DFT results

Task: estimate the DFT (r2SCAN) result for CaCoMnGe2 (I-4m2) (remark: doubtful).
Answer: density of electronic states g(E) within roughly 0.2 eV on either side of the Fermi level 0.344 states/eV per atom, spin polarization around the Fermi energy 10.92 % and largest on-site spin moment 3.481 μB

Q: What does DFT (r2SCAN) give for TaNb₃CN (Cm)?
A: The density of electronic states g(E) within roughly 0.2 eV on either side of the Fermi level is 0.578 states/eV per atom, the isotropically averaged Drude plasma energy is 4.555 eV and the (ρλ)_avg over directions is 10.91 10⁻¹⁶ Ω m².

Q: What does TM give for CsCl-type RuAl?
A: The density of electronic states g(E) within roughly 0.2 eV on either side of the Fermi level is 0.789 states/eV per atom and the average Fermi velocity is 5.595 10⁵ m/s.

Q: What does r2SCAN-L give for HfV₂C₂N (P3m1)?
A: The density of electronic states g(E) within roughly 0.2 eV on either side of the Fermi level is 0.383 states/eV per atom.

Q: What does rev-vdW-DF2 give for Mg4LiAg2 (R-3m) (on the lattice of Mg4PdAg2)?
A: The density of electronic states g(E) within roughly 0.2 eV on either side of the Fermi level is 0.366 states/eV per atom.

Q: What does hybrid DFT (HSE06) give for Ga4N3Sb (P3m1)?
A: The density of electronic states g(E) within roughly 0.2 eV on either side of the Fermi level is 0.109 states/eV per atom.

Q: What does DFT-PBEsol give for TaRuFe₄ (F4̄3m)?
A: The density of electronic states g(E) within roughly 0.2 eV on either side of the Fermi level is 1.274 states/eV per atom, the spin polarization around the Fermi energy is -3.98 % and the largest on-site spin moment is 1.479 μB.

Q: What does SCAN give for Sr₂Ir₂AlSi (P4mm) (-3% biaxial strain in the (001) plane)?
A: The density of electronic states g(E) within roughly 0.2 eV on either side of the Fermi level is 0.636 states/eV per atom, the strain-induced change in total energy is 25.68 meV/atom and the avg. in-plane stress (+ = tension) is -5.155 GPa.

Task: estimate the DFT (r2SCAN) result for VCuNi (P6̄m2).
Answer: density of electronic states g(E) within roughly 0.2 eV on either side of the Fermi level 0.815 states/eV per atom and average Fermi velocity 3.140 10⁵ m/s

Task: estimate the DFT (LDA) result for TiPt₂Se₅Te (Cm) (at 6 GPa).
Answer: density of electronic states g(E) within roughly 0.2 eV on either side of the Fermi level 0.216 states/eV per atom

Task: estimate the hybrid DFT (HSE06) result for MnNi₂Ga (Fm3̄m).
Answer: density of electronic states g(E) within roughly 0.2 eV on either side of the Fermi level 0.158 states/eV per atom, spin polarization around the Fermi energy 36.23 % and largest on-site spin moment 4.158 μB
When MnNi2Ga (Fm-3m) is measured, the ordered moment is 2.74 μB (L2_1, for Mn, extrapolated to 0 K, polarised neutron scattering).

Q: What does vdW-DF3-opt2 give for Hf₃BN₂ (Immm)?
A: The density of electronic states g(E) within roughly 0.2 eV on either side of the Fermi level is 0.232 states/eV per atom.

Q: What does DFT (LDA) give for HfAu6Ga (P4/mmm)?
A: The density of electronic states g(E) within roughly 0.2 eV on either side of the Fermi level is 0.413 states/eV per atom.

Task: estimate the DFT (r2SCAN) result for YTaN₂ (P6₃/mmc) (on the lattice of ScTaN2).
Answer: density of electronic states g(E) within roughly 0.2 eV on either side of the Fermi level 0.026 states/eV per atom

Task: estimate the HISS result for Zr2MoAu (Fm-3m) (+2% biaxial strain in the (001) plane).
Answer: density of electronic states g(E) within roughly 0.2 eV on either side of the Fermi level 0.736 states/eV per atom, average Fermi velocity 4.016 10⁵ m/s, strain-induced change in total energy 11.49 meV/atom and avg. in-plane stress (+ = tension) 4.818 GPa

Task: estimate the WC result for NiGe (P2₁3) (remark: doubtful: the average over energy may be far from the value at the Fermi level itself, and can even change the other way).
Answer: density of electronic states g(E) within roughly 0.2 eV on either side of the Fermi level 0.441 states/eV per atom